| Formula | Symmetry | System | measured | Functional | Result |
|---|---|---|---|---|---|
| In2Te5(I) | - | (010) slab | - | r2SCAN+rVV10 | surface energy 0.32 J/m^2 |
| VCrAl2 | Fm-3m | - | - | r2SCAN meta-GGA | formation energy from the elements -0.27 eV per atom |
| Sn2NiTl2Cs2Te9 | No. 69 | - | - | HSE06 hybrid DFT | calculated minimum direct band gap 0.91 eV; calculated energy gap including spin-orbit interaction 0.51 eV |
| SiP2S | No. 59 | - | - | HSE06 hybrid DFT | calculated minimum direct band gap 1.85 eV |
| SrBaB4C4 | No. 97 | - | - | DD-r2SCANH with spin-orbit coupling | excess of the smallest direct bandgap over the fundamental bandgap at the DD-r2SCANH level 0.34 eV |
| Al12Be12RuLi4 | No. 217 | - | - | r2SCAN meta-GGA | net spin moment 0.00 μB per atom |
| β-HfB2O5 | - | - | - | r2SCAN, at 300 K with vibrations | V(300 K) from r2SCAN with phonon contributions 8.58 Å^3/atom |
| Ca3PbS4 | I4/mmm | - | - | r2SCAN+rVV10 | formation energy from the elements -2.02 eV per atom |
| AlGa12InN14 | No. 25 | - | - | r2SCAN meta-GGA | rigidity modulus 108 GPa; E 272 GPa |
| (021) C49 HfSi2 surface | - | - | HfSi2 (Cmcm): work function = 4.51 eV (298 K) | r2SCAN meta-GGA | WF 4.82 eV |
| Al2GeTe4 | No. 166 | - | - | HSE06+D3 | formation energy from the elements -0.31 eV per atom |
| Pt6Zr3Y2Sb6 | No. 8 | - | - | r2SCAN meta-GGA | volumetric mass density 9.80 g cm⁻³; energy relative to the most stable decomposition products 16 meV atom⁻¹; cohesive energy per atom 5.51 eV per atom |